Simulation summary

According to HSEsol, HoOF (holmium oxyfluoride) (R-3m, #166) has a total magnetic moment per atom of 1.33 μB per atom.

According to DFT-r2SCAN, FeCoPt (Imm2, #44) has a total magnetic moment per atom of 1.74 μB per atom.

According to DFT-r2SCAN, a (10-10)-oriented surface of Ir5Co (P-62m, #189) (4.0 Å slab) (remark: not the ground state) has a total magnetic moment per atom of 0.57 μB per atom.

At the rVV10+U level, a (111)-oriented surface of Cs2UBr6 (cesium hexabromouranate(IV)) (Fm-3m, #225) (19.1 Å slab) shows a total magnetic moment per atom of 0.22 μB per atom.

At the optPBE-vdW level, CuNi2GeO6 (R3, #146) shows a total magnetic moment per atom of 0.30 μB per atom.

At the HSEsol level, a (100)-oriented surface of CaFeNiAs2 (I-4m2, #119) (6.0 Å slab) (remark: not the ground state) shows a total magnetic moment per atom of 0.73 μB per atom.

According to rVV10, a 2D form of VSn2PtS8 (Cm, #8) (N = 2 layers) has a total magnetic moment per atom of 0.08 μB per atom.

According to DFT-PBEsol, a (10-11)-oriented surface of MnSn (P6/mmm, #191) (7.4 Å slab) has a total magnetic moment per atom of 1.26 μB per atom.

According to DFT-HSE06, the (110) surface of CrPt5 (P4/mmm) (3.8 Å film) (remark: doubtful: the cells may differ in a second way, such as a distortion that only some of them made, so their differences needn't come from the stated change) has a total magnetic moment per atom of 0.36 μB per atom.

According to N12, Sc8CoAu5Cu2 (I4/mmm) has a total magnetic moment per atom of 0.01 μB per atom.

At the DFT-HSE06 level, TiFePt2 (I4/mmm, #139) shows a total magnetic moment per atom of 0.80 μB per atom.

At the vdW-DF level, the (010) surface of NbFeGe (Pnma) (7.6 Å film) shows a total magnetic moment per atom of 0.51 μB per atom.